Calculated properties

crystal  case  theory  remark  result
reaction Rh(acac)(CO)2* + O* → Rh(CO)2* + CH3C(O)2CHC(CH3)O* on Rh(211)  acac: acetylacetonate  r2SCAN+rVV10//rev-vdW-DF2  the same calculation in rev-vdW-DF2 missed its lab check; the slab's lower magnetic state isn't used  activation energy relative to the separately adsorbed reactants 1.96 eV
conversion of adsorbed MoCl₄ and adsorbed zinc into adsorbed MoCl₃ and adsorbed ZnCl on Mo(110)  -  RPBE//rev-vdW-DF2  only an estimate, as no saddle converged  activation energy relative to the separately adsorbed reactants 0.76 eV
reaction Al(CH3CH(CH2)CH3)3F* + TiF3* → Al(CH3CH(CH2)CH3)2F* + Ti(CH3CH(CH2)CH3)F3* on Al-terminated γ-TiAl(110)  -  rev-vdW-DF2  this method missed its lab check  activation energy relative to the separately adsorbed reactants 0.33 eV
the reaction cyclo[CCCH2CH2CCHCH2CH]* + O* → cyclo[CCCH2CH2CCCH2CH]* + OH* on Ru(0001)  -  r2SCAN+rVV10//rev-vdW-DF2  the same calculation in rev-vdW-DF2 missed its lab check  activation energy relative to the separately adsorbed reactants 1.41 eV
the reaction TiF4* + Si* → TiF3* + SiF* on Si-terminated C54-TiSi2(111) precovered with 8.8 Si per nm²  1.36 nm² cell  RPBE//rev-vdW-DF2  the barrier may be too low, as DFT didn't follow the whole path; DFT didn't follow the whole path  activation energy relative to the separately adsorbed reactants 0.62 eV; reverse activation barrier from the separately adsorbed products 0.49 eV
elementary step NH₃* + F* → NH₂* + HF* on hexagonal MoSi₂(101̄1) with Si termination  -  RPBE//rev-vdW-DF2  -  activation energy relative to the separately adsorbed reactants 1.20 eV
reaction Hf(N(CH3)2)2(NH2)* + H* → Hf(N(CH3)2)(NH2)* + HN(CH3)2* on Hf/N-terminated HfN(100)  -  optB88-vdW//rev-vdW-DF2  the same calculation in rev-vdW-DF2 missed its lab check; the program warned about an electronic state; a lower minimum lies just before the saddle; only an estimate, as no saddle converged  activation energy relative to the separately adsorbed reactants 1.62 eV
the reaction AlCl2* + CuCl* → AlCl3* + Cu* on Al-terminated θ-CuAl2(001)  -  optB88-vdW//rev-vdW-DF2  the same calculation in rev-vdW-DF2 missed its lab check  activation energy relative to the separately adsorbed reactants 0.45 eV
Ti(NH₂)I₂* + H* → Ti(NH₂)I* + HI* on TiN(100) (N/Ti termination)  -  rev-vdW-DF2  this method missed its lab check; only an estimate, as no saddle converged; the top lies below the separated reactants or products  activation energy relative to the separately adsorbed reactants 1.75 eV
cyclo[CCH(O)CHCH₂CHCH](ads) + O(ads) → cyclo[CCH(O)CHCHCHCH](ads) + OH(ads) on Ir(211)  -  optB88-vdW//rev-vdW-DF2  the same calculation in rev-vdW-DF2 missed its lab check  activation energy relative to the separately adsorbed reactants 1.38 eV
the reaction Al(CH3)* + H* → Al* + CH4* on Cu(111)  -  RPBE//rev-vdW-DF2  -  activation energy relative to the separately adsorbed reactants 1.90 eV
*AlI₃ + *NiCl₂ → *AlClI₃ + *NiCl on the mixed Al/Ni-terminated NiAl(110) surface  -  r2SCAN+rVV10//rev-vdW-DF2  the same calculation in rev-vdW-DF2 missed its lab check; close to its periodic image, so may depend on the cell's size; only an estimate, as no saddle converged; further bonds break past the saddle  activation energy relative to the separately adsorbed reactants 0.26 eV
the reaction Rh(CH3)(PF3)2* + H* → Rh(PF3)2* + CH4* on Al/Rh-terminated RhAl(110)  -  RPBE//rev-vdW-DF2  -  activation energy relative to the separately adsorbed reactants 0.39 eV
conversion of adsorbed CH₂C(O)CHC(CH₂)O and adsorbed oxygen into adsorbed CH₂C(O)CHC(CH)O and adsorbed OH on Co(0001)  -  optB88-vdW//rev-vdW-DF2  the same calculation in rev-vdW-DF2 missed its lab check  activation energy relative to the separately adsorbed reactants 1.62 eV
reaction Nb(Cp)* + H* → Nb* + CpH* on Si-terminated NbSi2(10-12)  -  rev-vdW-DF2  this method missed its lab check; the saddle has no imaginary mode on a rigid slab; the saddle is only one stage's, and another may be higher; the barrier may be too low, as DFT didn't follow the whole path; DFT didn't follow the whole path  activation energy relative to the separately adsorbed reactants 3.72 eV
surface reaction H₂* + Cl* → HCl* + H* on the Al-terminated RuAl(100) surface  -  optB88-vdW//rev-vdW-DF2  the same calculation in rev-vdW-DF2 missed its lab check; probably too high; only an estimate, as no saddle converged; the top lies below the separated reactants or products  activation energy relative to the separately adsorbed reactants 1.43 eV
conversion of adsorbed CH₃CHO and adsorbed oxygen into adsorbed CH₃CO and adsorbed OH on W(110)  -  r2SCAN+rVV10//rev-vdW-DF2  the same calculation in rev-vdW-DF2 missed its lab check  activation energy relative to the separately adsorbed reactants 1.62 eV
the reaction Al(CH3)3* + ScCl3* → Al(CH3)3Cl* + ScCl2* on Al/Sc-terminated Al3Sc(111)  -  r2SCAN+rVV10//rev-vdW-DF2  the same calculation in rev-vdW-DF2 missed its lab check; only an estimate, as no saddle converged; the top lies below the separated reactants or products  activation energy relative to the separately adsorbed reactants 1.06 eV